Calculated properties

PBEsol predicts that S diffusion along the symmetric tilt grain boundary of hcp Ru with boundary plane (10-13) and tilt axis [1-210] (remark: the same calculation in r2SCAN missed its lab check) has a migration barrier of the pair of substitutional S and a vacancy on Ru sites (along [1-210]) of 1.69 eV, a migration barrier of the pair of substitutional S and a vacancy on Ru sites (along [30-3-2]) of 3.33 eV, a migration barrier of the S interstitial or interstitialcy (along [1-210]) of 2.12 eV and a migration barrier of the S interstitial or interstitialcy (along [30-3-2]) of 3.67 eV.